DFT results

α-lanthanum disulphide(1 1 $\bar{1}$) surface (space group #14) / r2SCAN+rVV10 / specific surface energy: 0.76 J m-2
Zr$_8$Re(0001) surface (space group #148) / r²SCAN / specific surface energy: 1.69 J m-2
pyrochlore yttrium zirconate / r²SCAN / D$_{calc}$: 5.43 g/cm^3 / decomposition energy ΔE$_d$ (compound minus competing phases): 55 meV atom⁻¹ / cohesion energy: 7.37 eV per atom
Tl2S (space group P63/mmc) / optB86b-vdW / D$_{calc}$: 7.98 g/cm^3 [experiment: Tl2S (R-3): density 8460 kg/m³ (298 K)]
molybdenum dioxydifluoride (space group #42) / r2SCAN+rVV10 / E$_{form}$: -2.45 eV per atom [experiment: MoO2F2 (phase not stated): formation enthalpy -1200 kJ/mol (298 K)]
barium tungsten oxide-II / HSE06 / calculated minimum direct band gap: 5.26 eV
Tl$_3$MoF$_6$ (space group #12) / r2SCAN+U (remark: the magnetic order is undecided) / largest site-resolved magnetic moment: 1.74 μ_B / magnetization: 0.18 T / energy of the lowest non-ferromagnetic order relative to the ferromagnetic state: 0.0 meV per magnetic atom
Mg$_2$AgB$_3$ (space group #164), spin-orbit: if heavy / r2SCAN with the coupling to phonons / Sommerfeld constant from r2SCAN with any spin-orbit coupling correction included: 4.11 mJ/(mol K²)
NaCuAl$_2$Te$_4$ (space group #12) / r²SCAN / electronic part of the relative permittivity at the r²SCAN level: 6.15
KTa(BO$_3$)$_2$ (space group #148) / r²SCAN / D$_{calc}$: 4.47 g/cm^3 / decomposition energy ΔE$_d$ (compound minus competing phases): 13 meV atom⁻¹ / cohesion energy: 6.59 eV per atom
ZrSiO4 (space group I41/amd) / r²SCAN / electronic part of the relative permittivity at the r²SCAN level: 3.88 [experiment: electronic permittivity 3.84 (zircon, above 10^12 Hz)]
half-Heusler ZrNiSn (space group F-43m) / r²SCAN / r2SCAN-BTE phonon thermal conductivity at room temperature, maximised over all directions: 17.89 W/m-K
TiCuGe(1 1 2) surface (space group #62) / r2SCAN+rVV10 / work function: 4.62 eV
ScGa$_7$N$_8$ (space group #8) / r²SCAN / magnetic moment per atom: 0.00 μB per atom
Ca2Ge3Cl2F12 (space group P1) / r2SCAN+rVV10 / V/N: 16.2 Å³ per atom
caesium iodate (space group #108) / G₀W₀@r2SCAN (with r2SCAN's spin-orbit coupling added) / calculated E$_g$^dir (G0W0+SOC): 5.45 eV / smallest vertical gap minus band gap by single-shot GW including spin-orbit effects: 0.03 eV
SrPoSe$_3$ (space group #62) / vdW-DF-cx / calculated bandgap: 0.28 eV
Cd$_2$HfO$_4$ (space group #62) / r²SCAN / E$_{form}$: -2.25 eV per atom
BeB$_2$CN$_4$ (space group #1) / HSE06 / calculated minimum direct band gap: 4.26 eV
NaInBi (space group #129) / r2SCAN+rVV10, for the best-conducting or the mean polarisation (remark: above a zero of ε1 at 1.18 eV that is too damped to count) / energy of the lowest-lying plasmon mode for the most conducting or the mean polarization: 10.74 eV
AcTiO3 (space group Pm-3m) / r²SCAN / calculated bandgap: 0.00 eV
MgGa$_2$SnAs$_4$(0 0 1) surface (space group #121) / r2SCAN+rVV10 / specific surface energy: 0.92 J m-2
Th$_3$SnO$_8$(2 1 $\bar{1}$) surface (space group #13) / r²SCAN / specific surface energy: 0.97 J m-2
AgTe$_3$(11$\bar{2}$6) surface (space group #166) / r²SCAN / specific surface energy: 0.10 J m-2